Calculations on a pair made of a Li substitutional on Al and a Li substitutional on Al (LiAl–LiAl) in wurtzite AlN (space group P63mc, no. 186) (charge -1, spin 1/2, about C1 symmetry, nucleus: N with 1 N at 1.40 Å, 2 Al at 1.93 to 1.94 Å and 1 Li at 2.03 Å, 1.4 Å from the atom with the most spin) with DD-PBE0 on HSE06 geometries (remark: the ground state is unsure) yield a ¹⁴N Fermi contact hyperfine constant of 15.0 MHz, a nitrogen-14 anisotropic hyperfine parameter (A∥ − a)/2 of 19.8 MHz and a Voronoi atomic spin population ρ of 0.380 electrons.